Simulation summary

| Formula | Case | Theory | Remark | ¹⁷O quadrupolar coupling constant C_Q [MHz] |
|---|---|---|---|---|
| amorphous indium-gallium oxide (1:1 In:Ga) | O atom (bonded to 2 In and 2 Ga at 1.92 to 2.28 Å), defect-free, quenched sample 1 | LAK on r²SCAN geometries | such values missed their lab check; a learned potential made the glass | -2.54 |